Within HISS, the (110) surface of Hf2Au3Cu in P4mm (7.4 Å film) is found to have a calculated band gap of 0.00 eV. CuAgBa₂O₄ in P4/mmm was studied in HSE06, where its calculated band gap equals 0.00 eV. Ta₂ZnN₄ in Fd-3m was studied in QSGW, where its calculated band gap equals 1.13 eV. The (110) surface of BaSr4Ca8 in C2/m (10.3 Å film) was studied in r2SCAN+SOC, where its calculated band gap equals 0.00 eV. a (110)-oriented Zr₄HfC₄N surface in I4/mmm (4.6 Å thick film) was studied in HSE06, where its calculated band gap equals 0.00 eV. A 2D sheet of simple hexagonal graphite (carbon) (1 layer thick) was studied in rMGGAC, where its calculated band gap equals 0.00 eV. Experiment gives C (graphene) a band gap of 0.0 eV (monolayer, large-area graphene, zero-gap). Sc5Ga2N7 in C2/m was studied in GW (G0W0 from r2SCAN), where its calculated band gap equals 1.69 eV. Within SG4, a (100)-oriented Al₇Cu₂Ca₃ surface in C2/m (4.5 Å thick film) is found to have a calculated band gap of 0.00 eV.